Calculated properties

Compound & Space group & Theory & Result \\
\hline
Mg13Cd7Zn14SnSe35 & P1 & hybrid DFT (HSE06) & calculated band gap with SOC 1.35 eV; crystal density 4.50 g cm⁻³; formation energy with respect to competing phases 28 meV atom⁻¹ \\
Cs20As4PoS15F8 & Cm & HSEsol & calculated band gap with SOC 2.21 eV; crystal density 3.69 g cm⁻³ \\
Ga16RhSn6SbO40 & P1 & r²SCANh & calculated band gap with SOC 2.30 eV; crystal density 5.92 g cm⁻³; formation energy with respect to competing phases 88 meV atom⁻¹ \\
Zr23Sn8RuO64 & P-42m & hybrid DFT (HSE06) & calculated band gap with SOC 3.43 eV \\